Within HSE06 on r2SCAN geometries, an O atom (bonded to 1 Ga and 3 Zn at 1.90 to 2.27 Å) in amorphous multicomponent oxide with In, Ga and Zn cations in a mole ratio of 1:3:6 (quenched structure 1, no defects) (remark: such values missed their lab check; a learned potential made the glass) is found to have a C_Q (e²qQ/h) of ¹⁷O of 2.46 MHz.
Within a collision-limit estimate on ωB97M-V//PBE0-D3(BJ), the gas-phase reaction SiEtF3 → SiF3 + Et (remark: not checked against measurements) is found to have a maximum possible log10 k∞ at 200 °C, k∞ in s⁻¹ of -26.1, a maximum possible log10 k∞ at 300 °C, k∞ in s⁻¹ of -18.1 and a maximum possible log10 k∞ at 400 °C, k∞ in s⁻¹ of -12.5.